formula & symmetry & theory & remark & formation energy per atom [eV atom⁻¹] \\
\hline
C$_6$Si$_5$Sn & P1, No. 1 & DFT-LDA & - & 0.39 \\
MoRe$_8$ & I4/mmm, No. 139 & WC & doubtful: it includes the strain energy of another functional's geometry & 0.27 \\